Computed values

| Compound | Space group | measured | Theory | Remark | ΔEf [eV/atom] |
|---|---|---|---|---|---|
| zincblende aluminum monophosphide | F-43m | formation enthalpy = -166.5 kJ/mol (single crystal, 298 K) | GGA-PBEsol | - | -0.6 |
| F6 Re1 Sr1 | R-3 | - | SevenNet-0+D3(BJ) (machine-learned potential) | doubtful: it relaxed to a cell whose proportions differ from the given one's by over 8% | -2.7 |
| ZnAlPO | Pca21 | - | GGA-PBEsol | - | -1.1 |
| Co1 Ni1 Pt2 | P4/mmm | - | r²SCAN | - | -0.2 |
| Ga5BSb6 | Pmm2 | - | r²SCAN | - | -0.1 |
| Al1 Cu1 Pt2 | P4/mmm | - | AM05 | - | -0.7 |
| Ir1 Pt2 Si3 | P4/mmm | - | DFT-LDA | - | -0.3 |
| As1 Bi2 Nb2 Ta1 | Imm2 | - | PET-OMAD-S (machine-learned potential) | - | 0.0 |
| Ge2 Hf1 Nb1 | R-3m | - | TPSS | - | -0.4 |
| BSe | P-3m1 | - | HSE | doubtful: it includes the strain energy of another functional's geometry | -0.2 |
| Al3 N2 Sb1 | P3m1 | - | TPSS | - | -0.8 |
| Pt3Ni2 | C2/m | - | PET-OMat-S (machine-learned potential) | - | -0.1 |
| Bi1 In1 Sb2 Se6 | R3m | - | OFR2 | doubtful: it includes the strain energy of another functional's geometry | -0.4 |
| PtCuAl2 | I4/mmm | - | rVV10 | - | -0.6 |
| La1 Ru1 Sc1 | P4/nmm | - | r²SCAN | - | -0.4 |
| ordered Hg0.2Cd0.8S0.2Te0.8 | R3m | - | DFT-LDA | doubtful: it includes the strain energy of another functional's geometry | -0.3 |
| K2 Pt3 Se4 | Fmmm | - | vdW-DF3-opt2 | doubtful: it relaxed to a cell whose proportions differ from the given one's by over 8% | -0.6 |
| Sc4Ir2Au | R-3m | - | r²SCAN | - | -0.9 |
| Bi1 F4 Fr2 H2 Na1 | I4/mmm | - | HSE | - | -1.7 |
| ordered Ga0.8Al0.2As | I-4 | - | DFT-LDA | doubtful: it includes the strain energy of another functional's geometry | -0.4 |
| rock-salt LaN | Fm-3m | formation enthalpy = -72 kcal/mol (298 K) | GGA-PBEsol | - | -1.4 |
| Be1 Cd5 Te6 | R3 | - | r²SCAN | - | -0.5 |
| SrIn2SnO6 | R3 | - | r2SCAN+D3(BJ) | doubtful: it includes the strain energy of another functional's geometry | -2.1 |
| Mg3IrGa3Ge2 | P-62m | - | r²SCAN | - | -0.3 |